First-principles data

PBE+U predicts that Ba₃LaMn₂O₈ [Amm2, No. 38] has a magnetization M of 0.50 μB per atom.
PBE+U predicts that Eu₂Ru₂Al [Cmce, No. 64] has a magnetization M of 2.83 μB per atom.
MS2 gives L12 Fe₃Ni a magnetization M of 1.56 μB per atom.
PBE+U predicts that LiMn2HgF7 [Imma] has a magnetization M of 0.00 μB per atom.
LDA predicts that V₂O₂Se [I4₁md, No. 109] (at a pressure of 4.5 GPa) has a magnetization M of 0.50 μB per atom.
PBE+U gives Ca4Fe9O17 [C2] a magnetization M of 0.47 μB per atom.
r²SCAN+rVV10 predicts that Mn₃Ni₂Si [Fd3̄m, No. 227] has a magnetization M of 1.93 μB per atom.
PBE predicts that Ba₂MnHgS₄ [P4/mmm, No. 123] (ferromagnetic (110) planes stacked antiferromagnetically) has a magnetization M of 0.00 μB per atom.
rev-vdW-DF2 predicts that nickel tungstate [Cmmm, No. 65] (ferromagnetic (001) planes stacked antiferromagnetically) has a magnetization M of 0.00 μB per atom.
PBE predicts that CoFe [Pm3̄m, No. 221] has a magnetization M of 2.26 μB per atom. In the lab, CoFe (Pm-3m) shows a saturation moment per atom of 2.5 μB (ordered CsCl type, 298 K, atomically ordered, approximate value).
PBEsol+U predicts that CuCrSnS₄ [Imma, No. 74] (under +3% shear between [100] and [001]) has a magnetization M of 0.00 μB per atom.
PBEsol predicts that CoMnAs2 [Pmn21] (at 4 GPa) has a magnetization M of 0.26 μB per atom.